{"formula": "product-side complex on the gas-phase ligand-exchange pathway from TiBr₄ + AlH(CH₃)₂ to TiHBr₃ + Al(CH₃)₂Br", "case": "S = 0", "xc": "PW6B95-D3(BJ)//ωB97X-D3(BJ)", "remark": "not checked against measurements", "relative enthalpy ΔH at 298 K (isolated reactants taken as zero) [kJ/mol]": -79.6}
{"formula": "SiClI₃ adsorbate on Si-terminated RhSi(011) with the MnP structure (lattice axes b < a < c)", "xc": "optB88-vdW//rev-vdW-DF2", "remark": "the same calculation in rev-vdW-DF2 missed its lab check on binding energies; some starts fell apart, so it may be short-lived", "ΔG_ads (harmonic approximation, 200 °C, 10 Pa) [eV]": 0.27, "ΔG_ads (harmonic approximation, 300 °C, 10 Pa) [eV]": 0.53, "ΔG_ads (harmonic approximation, 400 °C, 10 Pa) [eV]": 0.79}